Calculated properties

Calculations on a (10-1)-oriented surface of Ir2Ga (space group P2/m) with r²SCAN yield a surface energy of 1.8 J/m2.
Calculations on the (111) surface of Sc3InO6 (space group Ia-3) with r²SCAN yield an ionization energy of 6.5 eV.
With the study of doping limits (r2SCAN, against HSE06's band edges), we obtain for zinc-blende aluminum nitride a n-type doping limit below the conduction-band bottom of -1.59 eV, a p-type doping limit above the valence-band top of 0.44 eV and a higher doping limit of 0.44 eV.
With HSE, we obtain for B4AsP3 (space group P-43m) a calculated least direct gap of 1.91 eV and a calculated band gap with spin-orbit coupling of 1.85 eV.